the cleavage of the Si–O bond by aqueous HF2⁻ in the SiF3-OSiH3 cluster model of SiO2 (no further explicit solvent waters, etchant at 1 M, associative pathway) was studied in DLPNO-CCSD(T)/CBS//B3LYP-D4 plus ωB97M-V/SMD solvation (remark: this method missed its lab check; no saddle was found, so a constrained structure stands in for it; with so few waters the separated reactants lie too high, so the etchant seems too reactive), where its Gibbs energy of the first transition state relative to the separated reactants (Si-F forms, 25 °C) equals 19.6 kJ/mol.
Within LC-ωPBE-D3(BJ)/SMD//B3LYP-D4, the hydrolysis of the Si–F bond in Si(SiH3)3–F (a cluster model of halogen-etched silicon) in aqueous solution (in neat water with 4 additional explicit waters, associative route) (remark: this method missed its lab check; no saddle was found, so a constrained structure stands in for it) is found to have a Gibbs energy of the first transition state relative to the separated reactants (Si-O forms, 25 °C) of 35.6 kJ/mol.
Within PBE0-D3(BJ)/SMD//B3LYP-D4, H2SO4-induced splitting of Ti(OH)3-OTi(OH)3 (TiO2 model cluster) at its Ti–O bond under aqueous conditions (route starting with metal binding of the new group, in 1 M pre-associated etchant with 3 extra explicit solvent waters) (remark: this method missed its lab check; no saddle was found, so a constrained structure stands in for it; includes the metal's uptake of water; the metal may hold too few waters; forms with a further bridge, which can be much lower, were left out) is found to have a Gibbs energy of the first transition state relative to the separated reactants (Ti-O forms, 25 °C) of -11.8 kJ/mol.
Within r²SCAN-D4/SMD//B3LYP-D4, water-induced Ge–O bond scission of GeH3-OH in aqueous medium (in neat water with 3 additional explicit waters, associative route) (remark: this method missed its lab check; in ωB97M-V/SMD it lies below a neighboring minimum, so is no barrier from that side) is found to have a Gibbs energy of the first transition state relative to the separated reactants (Ge-O forms and 2 H transfers, 25 °C) of 78.9 kJ/mol.
SiF3-CH2SiH3 Si-C bond oxidation by aqueous H2O2, cluster model of SiC or SiCO (3 additional explicit water molecules, 1 M etchant, stepwise oxidation) was studied in ωB97M-V/SMD//B3LYP-D4 (remark: this method missed its lab check; in ωB97M-V/SMD it lies below a neighboring minimum, so is no barrier from that side), where its Gibbs energy of the first transition state relative to the separated reactants (Si-O forms and H transfer, 25 °C) equals 45.8 kJ/mol.
Within PBE0-D3(BJ)/SMD//B3LYP-D4, the aqueous cleavage of the Si-O bond of Si(CH3)(OH)2-OSiH3 (a cluster model of a low-k organosilicate) by water (helped by acetic acid) (1 M etchant, 3 more waters treated explicitly, associative channel) (remark: this method missed its lab check; in ωB97M-V/SMD it lies below a neighboring minimum, so is no barrier from that side) is found to have a Gibbs energy of the first transition state relative to the separated reactants (Si-O forms, 25 °C) of 71.8 kJ/mol.
Within r²SCAN-D4/SMD//B3LYP-D4, aqueous-phase Ge–H scission of GeH3-H by the NH2O⁻ ion (direct mechanism with no adduct intermediate, 3 additional explicit waters, etchant concentration 1 mol/L) (remark: this method missed its lab check; no saddle was found, so a constrained structure stands in for it) is found to have a Gibbs energy of the first transition state relative to the separated reactants (Ge-O forms and Ge-H breaks, 25 °C) of 122.6 kJ/mol.
Within ωB97M-V/SMD//B3LYP-D4, the aqueous cleavage of the Si-O bond of Si(OSiH3)(CH3)2-OSiH3 (a cluster model of a low-k organosilicate) by H2PO4⁻ (3 further explicit waters, etchant at 1 mol/L, associative path) (remark: this method missed its lab check; no saddle was found, so a constrained structure stands in for it; in ωB97M-V/SMD it lies below a neighboring minimum, so is no barrier from that side) is found to have a Gibbs energy of the first transition state relative to the separated reactants (Si-O forms, 25 °C) of 66.6 kJ/mol.
aqueous-phase rupture of the Ge–Si linkage in Ge(SiH3)2(OH)-SiH3, a cluster mimicking SiGe, by HF2⁻ in the presence of NH4⁺ (3 extra explicit H2O, [preassociated etchant] = 1 M, direct route, no adduct) was studied in ωB97M-V/C-PCM//B3LYP-D4 (remark: this method missed its lab check; no saddle was found, so a constrained structure stands in for it; in ωB97M-V/SMD it lies below a neighboring minimum, so is no barrier from that side), where its Gibbs energy of the first transition state relative to the separated reactants (Ge-F forms and Ge-Si breaks, 25 °C) equals 156.5 kJ/mol.
Within PBE0-D3(BJ)/SMD//B3LYP-D4, the aqueous oxidation of the Si-Si bond of Si(SiH3)F2-SiH3 (a cluster model of silicon) by HO2⁻ (1 further explicit water, etchant at 1 mol/L, multistep oxidation) (remark: this method missed its lab check; no saddle was found, so a constrained structure stands in for it; with so few waters the separated reactants lie too high, so the etchant seems too reactive) is found to have a Gibbs energy of the first transition state relative to the separated reactants (Si-O forms, 25 °C) of 26.1 kJ/mol.
Within PBE0-D3(BJ)/SMD//B3LYP-D4, the aqueous cleavage of the Ge-Si bond of GeH-Si at a corner of a ten-atom cage cut from silicon and capped with H, as on a (111) face, with Si elsewhere (a cluster model of SiGe) by OH⁻ (direct mechanism with no adduct intermediate, 3 additional explicit waters, etchant concentration 1 mol/L) (remark: this method missed its lab check) is found to have a Gibbs energy of the first transition state relative to the separated reactants (Ge-O forms and Ge-Si breaks, 25 °C) of 120.2 kJ/mol.
Within r²SCAN-D4/SMD//B3LYP-D4, the oxidation of the Ge–Si linkage in the SiGe model compound Ge(OH)3–SiH3 with AcOOH in H2O (3 additional explicit water molecules, 1 M etchant, stepwise oxidation) (remark: this method missed its lab check) is found to have a Gibbs energy of the first transition state relative to the separated reactants (Si-O forms, Ge-Si breaks and 3 H transfers, 25 °C) of 49.4 kJ/mol, a Gibbs energy of the intermediate relative to the separated reactants (with the bond broken and nothing in its place, 25 °C) of 11.8 kJ/mol and a Gibbs energy of the second transition state relative to the separated reactants (Ge-O forms, O-O breaks and H transfer, 25 °C) of 5.3 kJ/mol.